| formula | symmetry | system | functional | remark | result |
|---|---|---|---|---|---|
| GaN(0001), with H on three in four of the top Ga atoms | - | surface N atom (bonded to 4 Ga; 0.8 Å below the surface's top heavy atom; N-Ga 1.91 to 1.96 Å; one of 3 alike) | r2SCAN ΔSCF on r2SCAN+rVV10 geometries | its lab check passed, but had no case like this; the slab has an unscreened polarization field | N 1s binding energy (referenced to the vacuum level, calibrated to one measured line) 402.44 eV; core-hole screening contribution to the N 1s BE shift relative to the substrate signal 0.11 eV |
| amorphous In-Ga-Zn-O (In:Ga:Zn = 1:1:4) | - | O atom (bonded to 1 In and 3 Zn; 2.69 Å from the defect) at interstitial H (charge -1; as H on metal; nearest metals Zn at 1.7 Å, In at 1.9 Å, Zn at 2.5 Å, In at 2.9 Å and Zn at 3.2 Å) | r2SCAN meta-GGA | such values missed their lab check; a learned potential made the glass; usually not the lowest form at this charge | ¹⁷O quadrupolar coupling constant C_Q 3.21 MHz; quadrupolar asymmetry parameter ηQ 0.18 |
| AlN | - | complex formed by an interstitial H atom and the N self-interstitial (H_i–N_i), charge -1, spin 1/2, about Cs symmetry, nucleus: Al with 4 N at 1.78 to 1.89 Å, 3.33 Å from the atom with the most spin | PBEsol on HSE06 geometries | this charge is never the stable one | ²⁷Al nuclear quadrupole coupling constant (NQCC) 7.64 MHz; spin-up minus spin-down electron count in the atom's Voronoi cell 0.005 electrons |
| V_O with H and F added, near the amorphous HfO2/amorphous InGa3Zn2O8 interface | - | depth in a-InGa3Zn2O8 = 0.7 Å, relative to interface 1 | r2SCAN meta-GGA | one site in one model; a metastable level in HSE06; the glass itself may hold the carrier; the passivant doesn't stay bonded at the defect; the same calculation in HSE06 missed its lab check | (+1/0) charge transition level above the VBM of amorphous InGa3Zn2O8 1.22 eV |
| gas-phase dissociation Ir(OAc)3⁺ → Ir(OAc)2 + OAc⁺ (rearranged) | - | - | ωB97M-V//ωB97X-D3(BJ) | not checked against measurements | ΔE of dissociation at 0 K 3.05 eV |
| bare TiN(100) | - | reaction MoCl5 → MoCl4* + Cl* at a full inhibitor layer of benzotriazole (bound by benzotriazole → C6H4N3* + ½ H2; 5.0 per nm²), 1.78 nm² cell, gas at 10 Pa | transition-state theory on rev-vdW-DF2//r2SCAN+rVV10 | not checked against measurements; from a constrained structure, not a true saddle; its electronic state is in doubt; the adsorbed precursor is ionized, so this holds only at about one per cell; with estimated vibrations | Arrhenius Ea of the reaction from the adsorbed state at 400 °C 4.86 eV; log10(k/s⁻¹) from the adsorbed state at 400 °C -25.6 |
| gas-phase ion-pair formation e⁻ + InMe2(SMe) → InMe(SMe)⁺ + CH3⁻ + e⁻ | - | - | r2SCAN-D4//ωB97X-D3(BJ) | not checked against measurements | minimum energy thermochemically required for the reaction at 0 K 8.91 eV |
| am-Ga2O3 | - | O atom (bonded to 2 Ga; to 3 Ga without the defect; 3.17 Å from the defect) at an O vacancy (charge 0; the missing O was bonded to 3 Ga; nearest metals Ga at 1.3 Å, Ga at 1.7 Å, Ga at 3.0 Å, Ga at 3.2 Å and Ga at 3.3 Å) | LAK on r2SCAN geometries | such values missed their lab check; a learned potential made the glass; includes a lasting rearrangement of the glass | ¹⁷O quadrupolar coupling constant C_Q -4.67 MHz |
| Si2H6 adsorbate on the clean (110) surface of tantalum | - | coverage 0.81 per nm², reacted: split into Si2H2 (on Ta) and 4 × H (on Ta), 4 Si-H bonds opened | r2SCAN+rVV10 | - | shortest Si(adsorbate)-Ta(surface) bond length 2.53 Å; shortest H(adsorbate)-Ta(surface) bond length 1.98 Å |
| HfO2 | Pca21 | Sc on Hf's site | r2SCAN with HSE06 band edges | this method missed its lab check | q_max (stable charge states) 1 e; lowest stable defect charge state -1 e |
| homogeneous gas-phase protolytic reaction between Ga(CH3)3 and N2H4 producing Ga(NH2NH)(CH3)2 and CH4 | - | - | CCSD(T)//ωB97X-D3(BJ) | - | reaction enthalpy ΔHr (298 K) -69.0 kJ mol⁻¹ |
| a-InGaO (In:Ga = 1:1) | - | O atom (bonded to 4 In at 2.07 to 2.36 Å), quenched, defect-free, sample ID 4 | LAK on r2SCAN geometries | such values missed their lab check; a learned potential made the glass | ¹⁷O quadrupolar coupling constant C_Q -3.07 MHz |